{"formula": "monoclinic Al₄In₂Te₅Se", "sg": "Cm", "xc": "HSE06+D3", "V/N [Å³ per atom]": 32}
{"formula": "Ga7P2As5", "sg": "I-4m2", "case": "neutral P vacancy, 28-atom cell, from the pure elements", "xc": "hybrid DFT (HSE06)", "remark": "doubtful: it includes the strain energy of another functional's geometry", "formation energy E_f [eV]": 3.4}
{"formula": "orthorhombic Al₅Ru₆P", "sg": "Immm", "case": "(001)-oriented surface, thickness t = 6.3 Å", "xc": "hybrid DFT (HSE06)", "work function φ [eV]": 4.7}
{"formula": "orthorhombic Sc₄Sb₃Se", "sg": "Cmmm", "case": "Sn_{Sb} defect (site 1 of 2), site fraction 1/12", "xc": "SG4", "near-Fermi-level density of states (DOS, window half-width ≈ 0.4 eV) [states/eV per atom]": 0.322}
{"formula": "Mg3SeTe2", "sg": "Cc", "xc": "DFT (r2SCAN)", "V/N [Å³ per atom]": 31}
{"formula": "ScSbSe₃", "case": "Pb_{Sb} defect in a sheet, site fraction 1/4", "xc": "SOGGA", "remark": "doubtful", "work function φ [eV]": 5.6}
{"formula": "monoclinic CuLi₅O₄", "sg": "C2/m", "case": "(100)-oriented surface, thickness t = 6.7 Å", "xc": "DFT-PBEsol", "surface formation energy [J m-2]": 1.5}
{"formula": "Pb2SnS3", "sg": "Pmmn", "case": "(010) surface, 6.2 Å film", "xc": "hybrid DFT (HSE06)", "ionization potential (IP) [eV]": 4.3}
{"formula": "orthorhombic ZnMgSe₂", "sg": "Pmc2₁", "xc": "DFT-PBEsol", "hole effective mass (harmonic mean over directions) [m_0]": 0.378, "G_Hill [GPa]": 19.19, "isotropic Young's modulus in the Voigt–Reuss–Hill (VRH) scheme [GPa]": 51.59, "Hill-averaged Poisson ratio": 0.344, "polycrystalline longitudinal sound velocity [km/s]": 4.363}
{"formula": "hexagonal InLaO₃", "sg": "P6₃/mmc", "case": "(101̄0)-oriented surface, thickness t = 13.2 Å", "xc": "DFT (r2SCAN)", "E_vac − E_CBM [eV]": 3.1}
{"formula": "La6GeTe5", "sg": "C2/m", "xc": "DFT (r2SCAN)", "E_form [eV atom⁻¹]": -1.8}
{"formula": "Cu₂MgSe₂", "case": "(112̄0)-oriented slab, thickness t ≈ 8 Å (ordered-cell indices), Te substitution at the outermost Se sites", "xc": "mBEEF", "ionization potential (IP) [eV]": 4.7}
{"formula": "hexagonal Co₁₂NbTa₃", "sg": "P6̄m2", "case": "v_{Ta}[0] defect (site 2 of 2), 48-atom simulation cell, with respect to the elemental phases", "xc": "DFT-PBEsol", "formation energy E_f [eV]": 5.3}
{"formula": "scrutinyite (PbO₂)", "case": "Mg_{Pb} defect, dopant: Mg, 12.5%", "xc": "PBEsol+SOC", "net spin magnetization integrated over the cell [μB]": 2.031, "largest on-site spin moment [μB]": 0.395, "magnitude of the largest atomic orbital magnetic moment [μB]": 0.003}
{"formula": "Zn2Cl3Br", "sg": "Pmm2", "case": "Se substituting for Cl (site 3 of 3), 1 in 12", "xc": "r2SCANh", "remark": "doubtful", "computed maximum gap around the Fermi energy [eV]": 2.197}
{"formula": "trigonal VZnInF₆", "sg": "P312", "case": "(112̄0)-oriented surface, thickness t = 5.3 Å", "xc": "DFT-PBEsol", "net magnetization [Bohr magnetons per atom]": 0.2}
{"formula": "V3Se4", "sg": "C2/m", "case": "(010) surface, 8.3 Å film", "xc": "hybrid DFT (HSE06)", "remark": "not the ground state", "near-Fermi-level density of states (DOS, window half-width ≈ 0.2 eV) [states/eV per atom]": 0.104, "spin polarization around the Fermi energy [%]": -15.25, "largest on-site spin moment [μB]": 2.276}
{"formula": "Cd3HgS2Te2", "sg": "P3m1", "case": "(11-20) surface, 6.5 Å film", "xc": "hybrid DFT (HSE06)", "mean nearest-neighbor separation [angstrom]": 2.572, "vertical distance between the film's topmost and bottommost nuclei [angstrom]": 5.066, "closest atom–atom distance [angstrom]": 2.461}
{"formula": "P", "sg": "Amm2", "case": "neutral P vacancy (site 3 of 4), 24-atom cell", "xc": "rVV10", "net spin magnetization integrated over the cell [μB]": 1, "largest on-site spin moment [μB]": 0.254}
{"formula": "monoclinic HfCu₂S₂Se", "sg": "C2/m", "case": "(100)-oriented surface, thickness t = 9.2 Å", "xc": "DFT-PBEsol", "surface formation energy [J m-2]": 0.4}
{"formula": "hexagonal Ni₃V", "sg": "P6₃/mmc", "case": "(101̄0)-oriented surface, thickness t = 8.5 Å", "xc": "HISS", "remark": "doubtful: it includes the strain energy of another functional's geometry", "surface formation energy [J m-2]": 2.6}
{"formula": "Ga₅InTe₃Se₃", "case": "two-dimensional crystal", "xc": "hybrid DFT (HSE06)", "remark": "doubtful", "ionization potential (IP) [eV]": 5.7}
{"formula": "ScHfP2", "sg": "R-3m", "case": "(11-20) surface, 12.9 Å film", "xc": "vdW-DF2", "work function φ [eV]": 3.9}
{"formula": "L10 NiPt", "sg": "P4/mmm", "case": "Ag substituting for Ni, 1 in 16", "xc": "DFT (r2SCAN)", "a [angstrom]": 2.717, "lattice constant c [angstrom]": 3.608, "avg. dopant–NN distance (12 neighbors) [angstrom]": 2.722, "volume change per atom [%]": 1.571}